DFT results

crystal	symmetry	system	functional	frequency below which heat is carried (50%) [cm-1]	frequency below which heat is carried (90%) [cm-1]
MgAlO(PO₄)	P2₁/c	at a temperature of 600 K	r2SCAN	73	226
SrLaMgTaO₆	Pc	at a temperature of 600 K	r2SCAN	51	273